{"compound": "clean Rh(111)", "system": "surface Rh atom (bonded to 9 Rh, and to N of the adsorbate; 0.3 Å above the adsorbate-free surface's top heavy atom; one of 4 alike) beside reacted Ta(NMe2)5 (split into C8H24N4Ta (on Rh) and C2H6N (on Rh)), surface coverage 1.01 nm⁻²", "method": "RPBE ΔSCF on r2SCAN+rVV10 geometries", "remark": "its lab check passed, but had no case like this; other products may be lower", "binding energy of the Rh 3d5/2 photoemission line (zero at the Fermi level, calibrated using one measured line) [eV]": 307.07, "XPS chemical shift of Rh 3d5/2 from the substrate component [eV]": -0.15}